NiO2 (Pnnm) / r2SCAN / G 133 GPa / Young's modulus 336 GPa
FeO₄V (C2/m) / r2SCAN+U, with HSE06's ε∞ / wavenumber of the highest vibrational mode at the Brillouin zone center with TO–LO splitting 1043 cm-1
Y14N9S5 (R-3m) / r2SCAN / heat of formation -2.06 eV per atom
Al₃FeN₄ (P6₃mc), (10-10) surface plane / r2SCAN / surface formation energy 2.01 J/m^2
FFeHO (R3m), (0001) surface plane / r2SCAN+rVV10 (remark: may be polar) / surface formation energy 0.64 J/m^2
Er2Hg3Ga (P3m1) / r2SCAN / electrical resistivity at 300 K 69.9 μΩ cm
Al₃₃Au₁₀Ga₂N₃₅ (P3m1), wavelength: 555, thickness: 200 / PBEsol, from the optical spectrum / ω_p,intra 2.52 eV
B₄CrNO₆ (P6₃/m) / r2SCAN+U / phonon mean free path at 50% cumulative lattice thermal conductivity at 300 K (BTE, r2SCAN+U) 52.8 nm / relative weight of four-phonon processes in the scattering of heat-conducting phonons at 300 K (r2SCAN+U Boltzmann transport) 14.8 %
HfInS₂ (P6₃/mmc) / rev-vdW-DF2 / heat of formation -1.16 eV per atom
pyrochlore Hf₂O₇Y₂ (Fd-3m) / PBE0 / mean atomic volume 13.0 Å³/atom
CsHfKO₃ (Pnma), temperature: 300, mass of: K, mass: 133.0 / Boltzmann equation in PET-MAD, on a structure that the potential relaxed and DFT didn't, with K's mass set to 133 / relative coherence contribution to the lattice thermal conductivity at 300 K (BTE, machine-learned potential, mass of one element modified) 14.00 % / 4ph share of the total scattering rate of heat-carrying phonons at 300 K (phonon BTE with an ML potential, mass substitution on one element) 11.0 % / Λ_50 at 300 K (phonon BTE, MLIP, mass of one element changed) 4.0 nm / κ_lat(300 K) along the a axis from the BTE with MLIP force constants and mass substitution on one element 0.79 W m⁻¹ K⁻¹ / BTE-calculated LTC along the b axis at 300 K using a machine-learned force field with one element assigned a different mass 0.95 W m⁻¹ K⁻¹ / c-axis κ_L at 300 K (MLIP, phonon BTE, one element's mass modified) 2.58 W m⁻¹ K⁻¹
NPbZn₂ (P6₃/mmc) / r2SCAN / total magnetic moment per atom 0.00 Bohr magnetons per atom